Relaxed structures from a DFT study of a free-standing (-111) film of 6 cation layers cut from monoclinic (P21/c) HfO2; bare, doped with 2 In for Hf and 1 O vacancy per 44 Å² cell

They can include metastable forms, forms that only their symmetry keeps from distorting, and reference structures, such as a clean host or a free molecule. Many lattices were held, and may come from another functional. Learned potentials proposed many of the starting structures, and made any amorphous part.

A film (22 Hf, 2 In and 47 O atoms), relaxed in r2SCAN+rVV10:
71
Lattice="6.6928 0 0 3.2212 6.5086 0 0 0 31.9" pbc="T T F"
O 8.491 4.375 7.013
O 5.531 3.535 7.458
O 0.305 0.202 7.575
Hf 3.549 4.487 7.91
O 3.389 2.386 7.977
O 3.997 0.012 8.147
Hf 5.374 1.595 8.181
Hf 7.136 4.469 8.442
Hf 2.084 0.886 8.47
O 7.325 2.33 8.968
O 5.144 5.414 9.167
O 2.352 4.619 9.502
O 5.135 1.848 10.145
O 2.368 1.149 10.523
O 6.879 4.245 10.747
Hf 7.079 2.079 11.066
O 0.209 0.042 11.244
Hf 5.368 5.611 11.294
Hf 8.821 4.98 11.493
O 4.056 4.071 11.576
Hf 3.86 2.062 11.768
O 7.327 6.393 12.071
O 1.899 2.956 12.275
O 5.775 2.241 12.628
O 5.172 5.958 13.316
O 9.058 5.213 13.688
O 3.633 1.819 13.891
Hf 7.085 6.134 14.202
O 6.903 4.121 14.443
Hf 2.134 3.216 14.473
Hf 5.6 2.546 14.649
O 0.82 1.651 14.663
Hf 3.875 6.145 14.884
O 4.105 3.951 15.235
O 5.364 0.543 15.422
O 5.787 6.383 15.764
O 1.964 3.429 16.489
O 5.838 2.75 16.839
O 3.649 5.887 17.01
Hf 3.868 3.693 17.379
Hf 5.622 0.753 17.613
O 7.5 5.707 17.721
Hf 2.382 0.093 17.783
O 3.721 1.686 17.767
Hf 7.362 3.704 18.052
O 0.862 1.499 18.386
O 5.385 4.595 18.551
O 2.563 4.069 18.897
O 5.525 0.695 19.705
O 2.526 0.295 19.961
O 7.156 3.33 20.18
Hf 0.681 1.235 20.543
In 5.611 4.678 20.786
O 4.161 3.195 20.934
In 2.316 4.243 20.977
Hf 4.09 1.222 21.091
O 7.433 5.657 21.64
O 3.903 5.747 21.741
O 2.088 1.906 21.899
O 6.06 1.631 22.047
O 4.01 1.111 23.22
O 2.106 4.151 23.221
O 5.829 4.175 23.206
Hf 7.305 5.624 23.65
Hf 3.94 5.186 23.765
Hf 2.343 2.164 23.904
Hf 5.672 2.203 23.904
O 9.097 6.409 24.431
O 5.422 6.457 24.387
O 3.967 3.221 24.691
O 7.351 2.389 24.887
